Task: estimate the r2SCAN+rVV10 result for Nb1 Te6 Zr2 (space group C2/m).
Answer: NN Nb–Te separation 2.83 Å and NN Zr–Te separation 2.87 Å

Q: What does r2SCAN+U give for Mn2 O8 P2 Sr1 (space group R-3)?
A: The NN P–O separation is 1.51 Å, the NN Mn–O separation is 2.13 Å and the NN Sr–O separation is 2.84 Å.

Task: estimate the DFT-r2SCAN result for Ag1 Gd1 Mg3 Pd2 Y2 (space group Amm2).
Answer: NN Mg–Ag separation 2.76 Å, NN Mg–Pd separation 2.88 Å, NN Gd–Pd separation 3.04 Å and NN Y–Pd separation 3.04 Å

Task: estimate the DFT-r2SCAN result for Ca1 Mg2 Zn3 (space group P63/mmc).
Answer: closest Zn–Zn contact distance 2.70 Å, NN Mg–Zn separation 2.79 Å and NN Ca–Zn separation 3.01 Å

Q: What does DFT-r2SCAN give for Au2 Ca1 Ga1 Zn1 (space group I-4m2)?
A: The NN Au–Ga separation is 2.61 Å, the NN Au–Zn separation is 2.61 Å and the NN Ca–Au separation is 3.22 Å.

Q: What does DFT-r2SCAN give for Sc5Ag4Si6 (space group Immm)?
A: The closest Si–Si contact distance is 2.31 Å, the NN Ag–Si separation is 2.50 Å and the NN Sc–Si separation is 2.78 Å.

Task: estimate the DFT-r2SCAN result for Al2 Cu3 Lu1 (space group Cmmm).
Answer: closest Cu–Cu contact distance 2.48 Å, NN Cu–Al separation 2.52 Å and NN Lu–Cu separation 2.90 Å

Task: estimate the r2SCAN+rVV10 result for Mg1 Se4 Sn2 (space group C2/m).
Answer: closest Se–Se contact distance 2.41 Å, NN Sn–Se separation 2.65 Å and NN Mg–Se separation 2.75 Å

Task: estimate the DFT-r2SCAN result for Ba1 C2 Cs1 O6 (space group C2/c).
Answer: NN C–O separation 1.27 Å, NN Ba–O separation 2.70 Å and NN Cs–O separation 3.12 Å

Task: estimate the r2SCAN+U result for F6 In1 Ni1 (space group P-1).
Answer: NN Ni–F separation 1.82 Å and NN In–F separation 2.03 Å

Task: estimate the DFT-r2SCAN result for CaAuInAl (space group Amm2).
Answer: NN Au–Al separation 2.64 Å, NN Au–In separation 2.84 Å and NN Ca–Au separation 2.92 Å

Task: estimate the DFT-r2SCAN result for Ag1 Au1 Mg1 Zn2 (space group Cmcm).
Answer: closest Zn–Zn contact distance 2.54 Å, NN Ag–Zn separation 2.68 Å, NN Au–Zn separation 2.69 Å and NN Mg–Au separation 2.88 Å

Task: estimate the r2SCAN+rVV10 result for Br3 Cs2 F1 Pb1 (space group Immm).
Answer: NN Pb–F separation 2.37 Å, NN Pb–Br separation 2.95 Å and NN Cs–Br separation 3.56 Å

Q: What does DFT-r2SCAN give for Ni2 Pd1 Ti3 (space group P4/mmm)?
A: The NN Ti–Ni separation is 2.51 Å and the NN Ti–Pd separation is 2.78 Å.

Q: What does DFT-r2SCAN give for Ac2 Er1 O6 Tb1 (space group P21/c)?
A: The NN Er–O separation is 2.23 Å, the NN Tb–O separation is 2.27 Å and the NN Ac–O separation is 2.47 Å.

Task: estimate the DFT-r2SCAN result for As3 Gd1 Y2 (space group P-3m1).
Answer: NN Y–As separation 2.92 Å and NN Gd–As separation 2.93 Å

Task: estimate the DFT-r2SCAN result for Mo1 Nb1 Ta2 (space group F-43m).
Answer: NN Ta–Mo separation 2.82 Å, NN Ta–Nb separation 2.82 Å and closest Ta–Ta contact distance 2.82 Å

Task: estimate the r2SCAN+rVV10 result for Nb2PtSe2S4 (space group C2/m).
Answer: NN Pt–S separation 2.32 Å, NN Pt–Se separation 2.45 Å and NN Nb–S separation 2.48 Å

Q: What does DFT-r2SCAN give for Cu1 Pt2 Ti1 (space group I4/mmm)?
A: The NN Pt–Cu separation is 2.70 Å and the NN Ti–Pt separation is 2.70 Å.

Q: What does r2SCAN+rVV10 give for LiYUSe4 (space group Imma)?
A: The NN Li–Se separation is 2.63 Å, the NN U–Se separation is 2.82 Å and the NN Y–Se separation is 2.85 Å.

Task: estimate the r2SCAN+rVV10 result for SrSnTe2 (space group P21/c).
Answer: NN Sn–Te separation 3.02 Å and NN Sr–Te separation 3.28 Å

Q: What does r2SCAN+rVV10 give for Sb3PoBr7 (space group Cm)?
A: The NN Sb–Br separation is 2.68 Å and the NN Sb–Po separation is 2.98 Å.

Q: What does DFT-r2SCAN give for Cr1 Ni3 Pt4 (space group I4/mmm)?
A: The NN Ni–Pt separation is 2.61 Å and the NN Cr–Pt separation is 2.66 Å.

Task: estimate the DFT-r2SCAN result for Cu1 Ga12 Y2 (space group P4/nbm).
Answer: closest Ga–Ga contact distance 2.41 Å, NN Cu–Ga separation 2.50 Å and NN Y–Ga separation 3.11 Å